Simulation summary

rev-vdW-DF2 gives atomic Ta adsorbed on Si-terminated TaSi2(10-12) precovered with 15.7 Si per nm² (1.53 nm² cell) (remark: the surface itself rearranges; the layer rearranges into a lower form than its reference; an adsorbed state may be short-lived; the layer is metastable) a shortest bond from adsorbate Ta to surface Si of 2.42 Å and a shortest bond from adsorbate Ta to surface Ta of 3.08 Å.